Simulation summary

crystal; space group; case; functional; remark; result
Mo2Ta5; -; film, in (001) orientation,, approximately 14 Å thick, {310} in cubic notation, with niobium replacing the outermost tantalum; HSE06; -; calculated E_gap 0.0 eV
GdB4; P4/mbm; N substitutional on B (site 3 of 3), substitution level 1/32; r²SCAN; -; substitutional energy 2.4 eV
Ni3PtCo3Mn; Pmm2; Fe substitutional on Pt, substitution level 1/4; PBEsol; -; substitutional energy 0.0 eV
La4PSb3; Cmmm; -; SevenNet-l3i5 (machine-learned potential); -; elastic Debye temperature θ_D 224.8 K
Ni9Zr2Y; R-3m; -; N12; -; E_form -0.4 eV per atom
CuP2; P21/c; -; HSE06+D3(BJ); -; calculated minimum direct band gap 1.592 eV
Zn2Ni3La(110); Cmcm; t_film = 18.4 Å; r²SCAN; -; surface energy γ 1.4 J/m²
PtSrGe3(100); I4mm; t_film = 4.5 Å; rVV10; -; E_vac − E_F 4.1 eV
Sn3RuY(100); I4mm; t_film = 7.0 Å; HSE06; doubtful: it includes the strain energy of another functional's geometry; surface energy γ 0.9 J/m²
Zr2Se3Te; C2/m; -; rVV10; -; density of states within about 0.4 eV of the Fermi energy 0.222 states/eV per atom
ZnPt2IrSc4; R-3m; neutral Pt antisite on the Ir site, pure-element reservoirs, 32-atom supercell; r²SCAN; -; energy of formation -0.4 eV
SmLa3N4; Pm-3m; -; MACE-MPA-0 (machine-learned potential); -; "G_Hill 71.90 GPa; E_VRH 182.5 GPa; max. Γ phonon freq. (computed cell) 280.7 1/cm; Poisson's ratio (Hill) 0.269; polycrystalline P-wave velocity 5.638 km s⁻¹; polycrystalline shear wave velocity 3.171 km s⁻¹"
Zn8Cd2Se3S5Te2; C2; -; mBJ; -; calculated E_gap 1.7 eV
Cu3YO4; Pm-3n; P substitutional on O, substitution level 1/16; WC; doubtful: it includes the strain energy of another functional's geometry; substitutional energy 4.1 eV
HfZr5N5; C2/m; -; PBEsol; -; elastic Debye temperature θ_D 560.6 K
RhNdSi3(100); I4mm; t_film = 4.2 Å; mBEEF; -; surface energy γ 1.2 J/m²
palmierite-type V2Sr3O8; -; Ga substitutional on vanadium, substitution level 1/4; MS1; -; "total magnetic moment per cell 2.004 μ_B; highest spin magnetic moment among all atomic sites 0.465 μ_B"
BiPt6Mg; P4/mmm; neutral native Mg interstitial, pure-element reservoirs, 32-atom supercell; PBEsol; -; energy of formation 2.8 eV
Hf5Te4; I4/m; -; HSE06; -; density of states within about 0.4 eV of the Fermi energy 0.447 states/eV per atom
GaNaK2As2; -; film, in (010) orientation,, ~7 Å thick, outermost K replaced by Rb; vdW-DF-cx; -; ionisation energy 1.4 eV
Fe4PtRe3; Fmm2; -; r²SCAN; -; calculated E_gap 0.0 eV
Hg2Zn3Se2STe2; Cm; -; HSE06; -; "ρ_calc 6.413 g/cm³; mean nearest-neighbor separation 2.511 angstrom; lattice parameter along the a axis 14.08 angstrom; b-axis lattice constant 4.236 angstrom; unit-cell parameter c 10.44 angstrom; interaxial angle β in the conventional cell 119.8 °"
Sc2MoO6; P42/mnm; neutral Sc vacancy, 36-atom cell; HSE06; -; "calculated HOMO-LUMO energy gap ΔE_HL 1.865 eV; total magnetic moment per cell 1 μ_B; highest spin magnetic moment among all atomic sites 0.964 μ_B"
WNiAl; Cmmm; -; PBEsol; without LO-TO splitting; highest-frequency Γ mode without LO–TO splitting 345 1/cm
SiS2(100); Pna21; t_film = 11.7 Å; LDA; doubtful: it includes the strain energy of another functional's geometry; surface energy γ 0.7 J/m²
Ga3In5Se5S3; P3m1; P substitutional on S (site 1 of 3), substitution level 1/9; r2SCAN+D3(BJ); doubtful; "total magnetic moment per cell 0.125 μ_B; highest spin magnetic moment among all atomic sites 0.045 μ_B"
TiNiGeSi; Pmn21; (100) surface, 5.8 Å film; MS1; -; E_vac − E_F 4.4 eV
Ga2Se2S3; Cm; -; r²SCAN; doubtful; orientationally averaged effective hole mass (harmonic average) 1.001 m_0
RuMg2H6; Fm-3m; neutral missing H atom, 72-atom simulation cell; vdW-DF-cx; -; "total magnetic moment per cell 1 μ_B; highest spin magnetic moment among all atomic sites 0.328 μ_B"
Mg2SrP2O8(10-11); P-3; t_film = 7.8 Å; rMS-RPBEl; -; ionisation energy 6.2 eV
Ni4Pt3Fe(010); Immm; t_film = 9.4 Å; r²SCAN; doubtful; near-E_F spin polarization -73.68 %
GaTlO2(010); Ima2; t_film = 12.0 Å; r²SCAN; -; ionisation energy 5.1 eV